{"compound": "As2S2Se (0001) surface", "space_group": "#166", "method": "r²SCAN+rVV10", "surface energy [J/m2]": 0.16}
{"compound": "titanium cobalt nitride Ti3CoN", "space_group": "#63", "system": "(131) surface", "method": "r2SCAN meta-GGA", "surface energy [J/m2]": 2.41}
{"compound": "calcium gallium nitride Ca3Ga3N5", "space_group": "#2", "system": "(-111) surface", "method": "r2SCAN meta-GGA", "surface energy [J/m2]": 1.18}
{"compound": "C2LaO6Tl (22-1) surface", "space_group": "#15", "method": "r²SCAN+rVV10", "surface energy [J/m2]": 0.54}